First-principles data

Formula	Symmetry	Case	Method	Remark	Average outward displacement of the defect's nearest neighbors [Å]	Maximum change in position of a host atom [Å]
K6Si2O7	P21/c	neutral K vacancy (site 2 of 3), 30-atom cell	r2SCAN meta-GGA	-	0.157	0.439
orthorhombic WTiIr2O8	Immm	neutral vacant oxygen site (next to 2 Ir and 1 Ti), 24-atom host supercell	r2SCAN meta-GGA	-	-0.047	0.107
orthorhombic TiNbAl6	Cmmm	neutral antisite aluminum on the titanium sublattice, 32-atom host supercell	DFT (PBEsol)	-	0.036	0.046
Ni3Si	P4/mmm	neutral Ni vacancy (site 1 of 2), under +2% of biaxial strain in the (001) plane, 32-atom cell	DFT (PBEsol)	-	-0.033	0.065
trigonal CdZn2O3	P3m1	neutral vacant cadmium site, 24-atom host supercell	DFT (PBE)	-	0.075	0.163
trigonal CoNi2Si6	P-3m1	neutral antisite cobalt on the silicon sublattice (next to 3 Co, 1 Ni and 6 Si), 36-atom host supercell	DFT (PBEsol)	-	-0.013	0.102
trigonal SrMn2As2	P-3m1	neutral antisite manganese on the arsenic sublattice, 30-atom host supercell	DFT (PBEsol)	not the ground state; doubtful	-0.063	0.103
rhombohedral Cd2SnGeO6	R3	neutral vacant cadmium site (site 2 of 2), 40-atom host supercell	r2SCAN meta-GGA	-	0.115	0.150